Q: What does RPBE give for tetrapalladium sulfide (Pd4S) (No. 114) (remark: −3.84 eV and −3.95 eV on other faces)?
A: The adsorption energy of H less that of OOH by RPBE is -4.19 eV.